Crystal & System & Theory & Remark & E_HOMO − E_vac of the slab before reaction [eV] & Position of the slab's lowest empty level prior to reaction, with the vacuum level set to zero [eV] & Slab HOMO energy vs. vacuum after reaction, with any gas-phase product removed [eV] \\
\hline
amorphous SiO2 with 4.1 F per nm² & etch step (*O)2SiF2 + HF(g) + HF(g) → (*O)SiF3 + *OH + HF(g) (HF breaking the Si-O back bond, with a second HF as the proton's relay; once the site has reacted with 1 HF), at the Si that starts bonded to F at 1.56, F at 1.57, O at 1.60 and O at 1.60 Å, whose 1.60 Å bond breaks, 1.45 nm² cell & r²SCAN+rVV10 & one edge is a state of the slab's back; one patch of a glass that a learned potential made; one site of one small amorphous model; the surface is metastable, as it has a lower form & -8.84 & -2.33 & -8.69 \\